Calculated properties

Bi2NiO6 (space group P42/mnm); r2SCAN (on a learned potential's structures, which DFT didn't relax again where its forces were small, with any size correction from that potential's own relaxations) (remark: here with no correction for the supercell's size); migration energy for vacancy-mediated O diffusion along the most favorable pathway 1.27 eV
BiZn2VO6 (space group P-1); HSEsol; volume per atom 12.7 A^3/atom